PBEsol on r²SCAN geometries gives Mg on Si's site (3.2 Å into the amorphous SiO2 from the electrode's outer plane; nearest its centre are Mg at 0.0 Å, O at 1.8 Å and O at 2.0 Å) in a stack of amorphous SiO2 between Mo(110) electrodes with 1.8 more O per nm² (remark: atoms' shifts narrowly missed their lab check; one small model of the interface; the stack has a lower, rebuilt form; includes a wider rearrangement of the stack) an initial-state Mo 3d BE with the defect minus that without it, for one atom 3.9 Å from the defect center of 0.44 eV, an initial-state O 1s BE with the defect minus that without it, for one atom 4.0 Å from the defect center of -0.06 eV and an initial-state O 1s BE with the defect minus that without it, for one atom 4.1 Å from the defect center of 0.06 eV.